{"formula": "triclinic ordered Sn₀.₂₅Si₀.₂₅Ge₀.₅", "sg": "P1", "xc": "PBE0", "calculated widest gap in the density of states around EF [eV]": 0.919, "calculated energy gap between occupied and unoccupied states [eV]": 0.919}